Simulation summary

Task: estimate the r²SCAN result for Ba8Ga8O19 [#12].
Answer: formation energy -2.42 eV per atom

Q: What does r²SCAN give for ZnIn2SeS3 [#1] (temperature: 300)?
A: The highest principal lattice thermal conductivity (LTC) at 300 K from an r2SCAN phonon BTE calculation is 7.85 W m⁻¹ K⁻¹, the Tr(κL)/3 of the isotopically pure material at 300 K (BTE, r2SCAN functional) is 6.82 W m⁻¹ K⁻¹, the four-phonon contribution to the total scattering rate of heat-carrying phonons at 300 K (BTE, r2SCAN) is 9.1 %, the mean free path above which phonons carry half of the heat at 300 K (Boltzmann transport, r²SCAN) is 113.7 nm, the lattice thermal conductivity along the a axis at 300 K from the Boltzmann transport equation with r2SCAN is 6.11 W m⁻¹ K⁻¹ and the BTE-calculated b-direction phonon thermal conductivity κph at 300 K in r2SCAN is 6.31 W m⁻¹ K⁻¹.

Task: estimate the HSE result for AgSeCN [#160].
Answer: calculated minimum vertical gap between the valence and conduction bands 3.25 eV, calculated SOC-corrected band gap 2.87 eV, theoretical density 3.35 g/cm³ and energy relative to competing phases 356 meV atom⁻¹

Q: What does r2SCAN, with a whole hole give for Ga5N3S3 [#25] (element: S, hole: whole)?
A: The first inflection point of the S K-edge with a full core hole is 2471.5 eV, the photon energy of the first S K-edge NEXAFS peak (FCH) is 2472.4 eV, the full-core-hole (FCH) S 1s photoabsorption cross section at the lowest-energy peak is 0.153 Mb and the photon energy of the most intense S 1s NEXAFS resonance with a full core hole is 2472.4 eV.

Q: What does GGA-PBEsol give for Rb2S3 [#36]?
A: The theoretical density is 3.03 g/cm³ and the energy relative to competing phases is -31 meV atom⁻¹.
Experiment gives it a density of 2.68 g/cm³.

Task: estimate the Boltzmann equation in r2SCAN result for ZnPt3O6 [#65].
Answer: proportion of κL due to wave-like phonon tunnelling at 300 K (Boltzmann equation, r2SCAN) 1.00 %, ratio of κL in the most conductive direction to that in the least conductive at 300 K (Boltzmann transport, r²SCAN) 1.63, lattice thermal conductivity along the least conductive direction at 300 K (BTE, r2SCAN) 16.79 W m⁻¹ K⁻¹, mean relative spectral width of the phonon modes at 300 K from Boltzmann transport theory at the r²SCAN level 1.09 % and Tr(κL)/3 (r2SCAN, T = 300 K) 21.9 W m⁻¹ K⁻¹

Task: estimate the r2SCAN+rVV10 result for a (201)-oriented surface of C8N2F4 [#5].
Answer: surface energy γ 0.09 J/m²

Task: estimate the r²SCAN result for the (100) surface of Nd3Rh7Sb4 [C2/m].
Answer: surface energy γ 1.06 J/m²

Task: estimate the r²SCAN result for YSi2 [#191].
Answer: spectral width of the hyperbolic region 0.00 eV, chroma C* 4, CIELAB lightness 87, redness (a*) 0.00, CIELAB yellow-blue coordinate b* 4 and minimum plasma energy over polarizations 5.28 eV

Task: estimate the Meep, on r2SCAN result for Pr4Te3Se [#221].
Answer: 365 nm extinction ratio as a wire-grid polarizer 8.1 dB and pass-axis transmittance of the wire grid at 365 nm 80 %

Q: What does Boltzmann equation in r2SCAN give for Cu2CdSiTeS3 [#8]?
A: The proportion of κL due to wave-like phonon tunnelling at 300 K (Boltzmann equation, r2SCAN) is 2.84 %, the maximum-to-minimum directional phonon thermal conductivity ratio at 300 K from the r²SCAN functional is 1.23, the lowest directional κL at 300 K (r2SCAN) is 3.11 W m⁻¹ K⁻¹, the r2SCAN average phonon linewidth-to-frequency ratio at 300 K is 3.8 % and the average κL at 300 K (BTE, r2SCAN) is 3.44 W m⁻¹ K⁻¹.

Task: estimate the r²SCAN result for Sr4BiO7 [#4].
Answer: mean atomic volume 16.2 Å³/atom